Computed values

Calculations on CuCaBa in P4/nmm with r²SCAN yield a resistivity from phonons at 300 K (in the basal plane) of 43.67 μΩ cm, a resistivity from phonons at 300 K (along c) of 47.86 μΩ cm, an electron-phonon coupling constant λ of 0.501 and an electrons' mean free path at 300 K of 4.611 nm.